Formula  Symmetry  System  Theory  d_min(Mg–Mg) [Å]  Closest Mg···Rh contact [Å]  d_min(Rh–Rh) [Å]
Rh  Fm-3m  randomly placed Mg atoms on Rh sites, 12.0 per 100 lattice sites  DFT-PBEsol  2.70  2.63  2.59